Simulation summary

Crystal	Symmetry	System	Functional	Remark	Result
indium gallium antimonide (In2GaSb3)	Pm, no. 6	substitutional Te on the Sb site (Te(Sb)) (site 2 of 6), 1/12 substitution	PBEsol	doubtful	substitutional energy -0.11 eV
rock-salt CeTe(001) surface	-	6.2 Å thick film	RPBE	doubtful: it includes the strain energy of another functional's geometry	E_surf 0.21 J/m^2
aluminum scandium gallium oxide (Al2ScGaO6)	Cm, no. 8	-	BLYP	doubtful: it includes the strain energy of another functional's geometry	formation energy referenced to the C2/m phases of AlGaO3 and AlScO3 46.52 meV/atom
scandium indium nitride (ScInN2)	P3m1, no. 156	neutral N self-interstitial (N(i)), supercell of 36 atoms	LDA	-	total spin magnetic moment of the cell 1 μ_B; maximum site-projected spin moment 0.364 μ_B
W4S3Se5	P3m1, no. 156	-	LDA	-	calculated largest spacing between adjacent energy levels near the Fermi level 0.706 eV; calculated HOMO-LUMO gap 0.706 eV
Ga3Al2PAs4	R3m	(11-20) surface, 6.0 Å film	PBE	-	mean nearest-neighbour distance 2.439 Å; slab thickness between the outermost nuclei 4.561 Å; minimum interatomic distance 2.339 Å
Ag-Au-In compound Ag2AuIn	F222, no. 22	-	PBEsol	-	mean atomic volume 17.8 Å³/atom
Hf-Zr-In compound HfZrIn2	P21/m, no. 11	(010) surface, 6.1 Å thick film	LDA	-	work function φ 4.45 eV
barium gallium arsenide (BaGa2As2)	P21/c, no. 14	(010) surface, 9.9 Å thick film	PET-MAD-S 1.6 (machine-learned potential)	-	E_surf 0.77 J/m^2
GeSiO4	Cc, no. 9	neutral antisite Si on the Ge sublattice (Si(Ge)) (site 1 of 2), 24-atom host supercell, chemical potentials taken from the elemental phases	PBEsol	doubtful: it includes the strain energy of another functional's geometry	E_f -3.56 eV
Ba2ZrTiO6	Fm-3m	-	PBEsol+U	-	mean atomic volume 13.5 Å³/atom
Ti-Ga compound TiGa3	-	film, in (100) orientation,, approximately 8 Å thick	PBE	-	work function φ 4.17 eV